compound	symmetry	system	method	remark	result
atomic chlorine incorporated interstitially just below the Al-terminated (100) facet of NiAl	-	1.5 Cl atoms/nm², most stable site 2.15 to 4.3 Å deep	rev-vdW-DF2	a host atom moved far off its site; metastable, as a structure with a displaced host atom lies over 1 eV lower	frequency ν of the softest of the three localized Cl modes with the host held fixed 171 cm-1; vibrational wavenumber of Cl in the frozen host (intermediate mode of three) 261 cm-1; vibrational wavenumber of Cl in the frozen host (highest of its three modes) 315 cm-1
protonolysis reaction HfCl4 + CH3CH(CH3)OH → Hf(CH3CH(CH3)O)Cl3 + HCl in the gas phase	-	-	r2SCAN-D4//ωB97X-D3(BJ)	the same calculation in ωB97M-V missed its lab check on transition metals' reaction enthalpies	H(products) − H(reactants) at 298 K -8.6 kJ/mol
aqueous cleavage of the Ga-O bond of Ga(OH)2(H2O)-OSn(OH)3 (a cluster model of an oxide of In, Ga, Zn or Sn, such as IGZO or ITO) by water	-	3 further explicit waters, in pure water, hydrolysis	ωB97M-V/SMD//B3LYP-D4	this method missed its lab check; includes the metal's uptake of water; the metal may hold too few waters; forms with a further bridge, which can be much lower, were left out	Gibbs energy change ΔG for forming the prereaction complex from the separated reactants at 25 °C -72.4 kJ/mol; transition-state Gibbs energy with respect to the separated reactants (Ga–O scission, 25 °C) -39.0 kJ/mol; Gibbs energy ΔG of the post-reactive complex relative to the reactants at infinite separation (25 °C) -54.5 kJ/mol
clean θ-TaN(0001) slab terminated in Ta	-	ordered monolayer of the thiol C4H10S (R-SH → RS* + ½ H2, R = butyl), 5.38 molecules per nm², 2 per cell	rev-vdW-DF2	not checked against measurements; the uncoated surface has a lower, rebuilt form	ΔE_rxn per molecule (vs uncoated surface + gas, negative if favourable) -2.91 eV; ΔE_rxn per unit area (vs uncoated surface + gas, negative if exothermic) -15.7 eV/nm²
wurtzite zinc monoxide	P6_3mc	(N(O)–Li(i)) defect complex, charge 0, Cs symmetry, local vibrational mode: the 4th highest of 6	DFT (r2SCAN)	its lab check passed, but had no case like this; may lie within the host's longitudinal optical band	harmonic frequency 595 cm-1; harmonic wavenumber after ¹⁴N → ¹⁵N isotopic substitution at the defect N atom 593 cm-1; harmonic frequency with ⁶Li replacing ⁷Li at the defect's Li site 614 cm-1
[Mn(C2H6O7P2)(H2O)4]+ in water	-	octahedral, quintet, ligand bound by 2 phosphoryl O, protonated at alcohol O and phosphoryl O ×2; ligand, in any protonation state: 1-hydroxyethane-1,1-diphosphonate	ωB97M-V/SMD//B3LYP-D4 with no outer waters	-	E_HOMO -10.243 eV; LUMO eigenvalue (state may have diffuse character) -1.869 eV; ΔE_solv (continuum model) -506.2 kJ/mol; electric dipole moment μ (centre-of-mass origin) 26.95 D
product complex of the gas-phase abstraction V(N(CH3)2)4 + OH → V(CH3NCH2)(N(CH3)2)3 + H2O	-	triplet	PBE0-D3(BJ)//ωB97X-D3(BJ)	not checked against measurements	enthalpy change from the free reactants at 298 K -171.3 kJ/mol
interstitial O near the interface of amorphous Al2O3 on amorphous SiO2	-	5.5 Å into the amorphous SiO2 from interface 1, bonded to 2 Si at charge +1, bonded to 2 Si at charge -2	HISS	one site in one model; includes a wider rearrangement of the stack; the defect moves or rebonds away from this site; not converged with the cell's size; its depth differs with its charge; the same calculation in HSE06 missed its lab check	defect level (0/-2) above EV of a-Al2O3 2.31 eV
4H-carborundum	-	F atom occupying a C lattice site next to a vanadium atom occupying a Si lattice site, 4H polytype, charge 0, spin 1, on the hexagonal site of Si and the quasi-cubic site of C, about Cs symmetry, nucleus: Si with 4 C at 1.85 to 1.91 Å, 3.07 Å from the atom with the most spin, mean of 2 alike	hybrid DFT (HSE06)	-	Voronoi spin population of the atom 0.009 electrons; integrated s spin density inside the atomic PAW sphere 0.003 electrons; p-projected spin magnetization within the atom's PAW sphere 0.004 electrons
HCl-mediated aqueous cleavage of the Hf-O bond, doped/mixed HfO2 cluster model Hf(OH)3-OZr(OH)3	-	3 further explicit waters, etchant at 1 mol/L, its parts already together, a path on which the metal first binds the new group	ωB97M-V/SMD//B3LYP-D4	this method missed its lab check; the metal has fewer neighbors than in many solids, so may react far more easily than its film; the metal may hold too few waters; ωB97M-V's barriers on metals are below measured ones; forms with a further bridge, which can be much lower, were left out	free energy of activation ΔG_act (25 °C, max. rise from reactants or any prior minimum) 58.0 kJ/mol; log10 of the pseudo-first-order Eyring rate constant per bond in s⁻¹ at 25 °C and 1 mol/L preassociated etchant 2.6
bilayer of WSiGeN4 (N-Ge-N-W-N-Si-N from the bottom) on WSiGeN4 (N-Si-N-W-N-Ge-N from the bottom) sliding from AbBcBbA BcCaCcB to AbBcBbA CaAbAaC stacking	-	sites lettered from the bottom, anions in capitals	DFT (LDA)	not checked against measurements	monolayer 2D elastic constant C11 531.0 N/m; monolayer 2D elastic constant C12 160.5 N/m
hexagonal vanadium aluminium carbide	P6_3/mmc	migration of the Be interstitial	DFT (r2SCAN)	not checked against measurements	in-plane migration barrier, (001) plane 1.04 eV; Em (3D), upper bound 3.51 eV; highest saddle-point energy along the Be diffusion path relative to bulk Be 2.95 eV
cubic lead monosulfide	Fm-3m	(111) surface, 17.3 Å slab, with a stepped cut in a cell of 8.45 × 8.45 Å at 60°	DFT (r2SCAN)	may depend on the slab's thickness; may be a surface state	ionisation potential, lower of its 2 distinct values 4.51 eV; IP (maximum of 2 distinct values) 4.97 eV
wurtzite aluminium nitride	P6_3mc	Sb(N), net spin 0 μB at charge +4 and 1 μB at charge +3, in a metastable form at charge +3	DD-r2SCAN	one charge is never the lowest (negative U); the spin is unsure; an unsure charge correction	mass-weighted atomic displacement between the relaxed +4 and +3 charge states 5.51 amu^½ Å; maximum displacement of any atom between the q = +4 and q = +3 geometries 0.43 Å
α-quartz silicon(IV) oxide	-	Re(Si), charge +1, spin 1, about C2 symmetry, nucleus: Si with 4 O at 1.59 to 1.66 Å, 3.24 Å from the atom with the most spin, mean of 2 alike	PBEsol on HSE06 geometries	-	Voronoi spin population of the atom 0.010 electrons
α-gallium mononitride	-	(Ca(Ga)–In(Ga)) defect complex, charge +1, spin 1, about Cs symmetry, nucleus: Ga with 4 N at 1.93 to 1.95 Å, 4.67 Å from the atom with the most spin, mean of 2 alike	hybrid DFT (HSE06)	-	Voronoi spin population of the atom 0.004 electrons; p-projected spin magnetization within the atom's PAW sphere 0.004 electrons; atomic d spin population ρd (PAW sphere) 0.002 electrons
a-Ga-Zn-O (cation ratio Ga:Zn = 1:5)	-	Zn atom (bonded to 4 O; 3.85 Å from the defect) (the higher in coupling of 2 such) at an O vacancy (charge 0; the missing O was bonded to 4 Zn; nearest metals Zn at 1.3 Å, Zn at 1.7 Å, Zn at 1.8 Å, Zn at 2.9 Å and Zn at 3.5 Å)	DFT (r2SCAN)	such values missed their lab check; a learned potential made the glass	⁶⁷Zn NMR quadrupolar coupling parameter C_Q 19.7 MHz; electric field gradient asymmetry parameter 0.15
rock-salt magnesium monoxide	-	(Sc(Mg)–H(i)) defect complex, in its lowest form at each charge	DFT (r2SCAN)	the pair may not be bound; not checked against measurements	(2+/0) CTL above the VBM 3.15 eV; pressure coefficient of the (+2/0) charge transition level with respect to the valence band edge 0 meV/GPa; pressure derivative of the (+2/0) level depth below the conduction-band minimum 61 meV/GPa
ZnEt2 adsorbed on hydroxylated rutile SnO2(110), with 4.7 terminal OH and 4.7 bridging OH per nm²	-	coverage 0.78 per nm², reacted: split into ZnC2H5 (on O) and C2H5 (on O), 1 Zn-C bond opened	rev-vdW-DF2//r2SCAN+rVV10	not checked against measurements; electrons probably enter the slab's conduction band, so it's sensitive to the cell and method; depends on the slab's thickness; other products may be lower	reactive adsorption energy E_ads vs. gas-phase adsorbate (more negative = stronger binding) -1.55 eV
Be-substituted wurtzite ZnO (8.33% cation-site substitution)	-	(0001) film at +2% biaxial strain, one quasi-random Zn44Be4O48 cell, lowest unconstrained path found for polarization reversal in 48 formula units	DFT-PBEsol	not checked against measurements	energy barrier for polarization reversal 49.0 meV per formula unit
reaction Rh(CH2CHCHCH2)(Cp)* → Rh(CH2CHCHCH)(Cp)* + H* on Rh(111) precovered with 12.7 H per nm²	-	1.57 nm² cell	rev-vdW-DF2	-	length of the breaking C-H bond in the transition state 1.55 Å; magnitude of the imaginary frequency at the transition state in the rigid-slab approximation 931 cm-1; net Bader charge on the adsorbate in the activated complex 0.01 e; ZPVE correction to the forward barrier height -0.17 eV
initially bare TiN(100), after adding 8.4 O per nm²	-	one impact of a neutral 25 eV Ar atom, incident along the normal, aimed at a point 0.1 Å from the highest Ti atom, on a line that passes 0.10 Å from Ti at the top and 1.90 Å from O 0.2 Å above the top, slab at 0 K, at the moment of the greatest force on the projectile	r2SCAN+rVV10 on r2SCAN geometries	not checked against measurements; one trajectory, not a mean	potential energy V (zero for the slab at rest with the projectile far away) 15.23 eV
hydroxylated α-Al2O3(1-102), with 4.1 terminal OH and 4.1 bridging OH per nm², after adsorbing 3.3 HF per nm²	-	removal of one surface atom as AlF3(g), 1.22 nm² cell	HSE06//r2SCAN+rVV10	not checked against measurements; an upper bound; the starting surface has a lower form	lowest-energy removal cost among the sites examined, any ligands taken off the surface 5.82 eV
A-lanthanum sesquioxide	-	(Hf(La)–Hf(La)) defect complex, charge -1, spin 1/2, about C1 symmetry, nucleus: O with 4 La at 2.31 to 2.57 Å, part of the defect, 5.09 Å from the atom with the most spin	PBEsol on HSE06 geometries	this charge is never the stable one; the cell is far too small for this state	¹⁷O A_iso -2.43 MHz; ¹⁷O dipolar hyperfine coupling T (A∥ = a_iso + 2T) -0.11 MHz; ¹⁷O nuclear quadrupole coupling e²Qq/h -1.08 MHz; Voronoi spin population of the atom 0.003 electrons
CF3C(O)O* on Ir(100)	-	-	rev-vdW-DF2	-	net QTAIM charge on the adsorbate -0.53 e; ΔΦ (after minus before adsorption) at one adsorbate per 1.19 nm² 0.09 eV; highest harmonic vibrational frequency of the adsorbate 1535 cm-1
hydroxylated monoclinic ZrO2(001), with 7.5 bridging OH per nm², after replacing 7.5 OH per nm² by F	-	1.07 nm² cell	HSE06//r2SCAN+rVV10	-	vacuum-level shift ΔE_vac from the unmodified surface, with the slab-interior potential as reference 0.90 eV
isolated slab with 6 metal-atom layers built from bulk ferroelectric Pca21 ZrO2 in the (001) orientation	-	polar axis c, 1×2 cell, with 2 × (OH⁻ added on the positive face and H⁺ added on the negative face), doped with 1 Ba for Zr and 1 O vacancy per 53 Å² cell, dopants in the outermost cation layer at the polarization's positive face	r2SCAN on r2SCAN+rVV10 geometries	not checked against measurements; includes a lasting rearrangement of the host; sensitive to the arrangement of H	doping-induced change in the vacuum level difference (positive polar surface minus negative polar surface) 0.29 eV
monoclinic gallium sesquioxide	-	Si(O), threefold (two tetrahedral Ga neighbors) O site, neutral, Si relaxed off the site, 1e20 defects/cm³	r2SCAN + T-matrix and Boltzmann transport	this method missed its lab check; the longest shear waves are probably too slow	⟨τph-def⁻¹⟩ at 1 THz (mass difference only) 0.0023 ns⁻¹
amorphous In-Ga-Zn oxide (In:Ga:Zn = 4:1:1)	-	O atom (bonded to 2 In and 1 Ga; 2.85 Å from the defect) at an O vacancy holding two H (charge +2; as one H on metal and a hydroxyl; the missing O was bonded to 3 In and 1 Zn; nearest metals In at 2.1 Å, In at 2.3 Å, Zn at 2.3 Å, In at 2.6 Å and Ga at 3.3 Å)	LAK on r2SCAN geometries	such values missed their lab check; a learned potential made the glass	¹⁷O quadrupole coupling constant (C_Q) 2.78 MHz
interstitial H in amorphous In-Ga-Sn-Zn oxide (In:Ga:Sn:Zn = 2:1:1:2)	-	mean over samples	r2SCAN + transition-state theory	a learned potential made the glass; the activation energy is too high, to judge by measurements on In-Ga-Zn oxides	log10(D [cm²/s]) (q = +1, T = 100 °C) -17.8; log10(D [cm²/s]) (q = +1, T = 200 °C) -14.3; log10(D [cm²/s]) (q = +1, T = 300 °C) -12.0; log10(D [cm²/s]) (q = +1, T = 400 °C) -10.5
3C-SiC (F-43m) containing 3.0×10²¹ cm⁻³ of substitutional Be_Si (6.25% of the Si sublattice)	-	periodic array of neutral dopants, at the undoped r2SCAN lattice, site symmetry -43m, no spin-orbit coupling	DFT (r2SCAN)	the same calculation in HSE06 missed its lab check; another form is close in energy, and other methods may prefer it; the band is ill-defined at some k-points; the mass is rough, as the band is strongly mixed	hole optical effective mass 0.831 mₑ; ωp (unscreened) 3.17 eV
fluorinated (111) surface of bixbyite Y2O3 (9.3 F per nm²)	-	etch step *YF3 + *O + HF(g) + HF(g) → *YF3-F + *O-H + HF(g) (HF splitting its H-F bond over YF3 and O, with a second HF as the proton's relay), 1.94 nm² cell	r2SCAN+rVV10	not checked against measurements; the surface has many forms, and lower ones may exist	activation energy Ea with respect to the adsorbed reactant state 0.88 eV; transition state energy ETS referenced to the free reactants -0.63 eV; backward activation energy Ea,b (adsorbed products as reference) 0.60 eV